Y₂PdCuAl₄ (Amm2), nickel atom occupying a copper lattice site (Ni_Cu), 1 in 4 | PBEsol | ΔE_sub: -0.63 eV